Computed values

Q: What does r²SCAN+rVV10 give for the reaction C-H* + RuO4 → C-(RuO4·H)* at a full inhibitor layer of acetic acid (bound by AcOH + OH* → C2H3O2* + H2O; 0.7 per nm²) on SiOCH, modeled as methylated amorphous SiO2 with 2.8 Si-CH3 and 1.4 OH per nm² (1.45 nm² periodic slab model) (remark: one patch of a glass that a learned potential made; the slab may have a lower form)?
A: The reacting H-O distance at the transition state is 1.13 Å, the reacting O-C distance at the transition state is 2.29 Å and the reacting C-H distance at the transition state is 1.46 Å.

Task: estimate the r²SCAN+rVV10 result for the reaction O-H* + Hf(MeCp)2Me(OMe) → O-Hf(MeCp)2Me* + MeOH (Hf(MeCp)2Me(OMe) = methoxo(methyl)bis(methylcyclopentadienyl)hafnium) at a full inhibitor layer of aniline (bound by aniline + OH* → C6H6N* + H2O; 4.2 per nm²), less one molecule per cell, on amorphous HfO2 with 6.7 OH per 100 Å² of surface (1.19 nm² periodic slab model) (remark: a surface atom is drawn up, over an unknown barrier; an unconfirmed saddle; one patch of a glass that a learned potential made).
Answer: reacting H-O distance at the transition state (shorter of two) 1.20 Å, reacting H-O distance at the transition state (longer of two) 1.21 Å, reacting Hf-O distance at the transition state (shorter of two) 2.12 Å and reacting Hf-O distance at the transition state (longer of two) 2.41 Å

Task: estimate the r²SCAN+rVV10 result for the reaction [C6H5N]H* + Hf(OiPr)4 → [C6H5N]Hf(OiPr)3* + iPrOH (Hf(OiPr)4 = tetraisopropoxohafnium) at a full inhibitor layer of aniline (bound by aniline → C6H6N* + ½ H2; 2.0 per nm²) on bare W(110) (1.48 nm² cell).
Answer: reacting H-O distance at the transition state 1.18 Å, reacting Hf-N distance at the transition state 2.18 Å, reacting N-H distance at the transition state 1.33 Å and reacting Hf-O distance at the transition state 2.27 Å

Q: What does r²SCAN+rVV10 give for the reaction [C2HN3]H* + RuO4 → [C2HN3]ORuO2(OH)* at a full inhibitor layer of 1,2,4-triazole (bound by triazole + NH2* → C2H2N3* + NH3; 3.4 per nm²) on non-crystalline Si3N4 with 4.3 surface NH2 and 4.3 surface NH per square nanometer (1.16 nm² periodic slab model) (remark: one patch of a glass that a learned potential made; the slab has a lower form)?
A: The reacting H-O distance at the transition state is 1.50 Å, the reacting C-O distance at the transition state is 1.77 Å and the reacting C-H distance at the transition state is 1.17 Å.